amorphous SiO2 with 4.1 OH per nm², reaction O-H* + Ru(tmm)(CO)3 → O-Ru(CO)3(tmm·H)* (Ru(tmm)(CO)3 = tricarbonyl(trimethylenemethane)ruthenium) at a full inhibitor layer of butanoic acid (bound by nPrCOOH + OH* → C4H7O2* + H2O; 3.4 per nm²), 1.45 nm² cell, gas at 10 Pa by transition-state theory on rev-vdW-DF2//r2SCAN+rVV10 (remark: not checked against measurements; an unconfirmed saddle; one patch of a glass that a learned potential made; the slab has a lower form; with estimated vibrations) → log10(k/s⁻¹) from the adsorbed state at 250 °C -6.1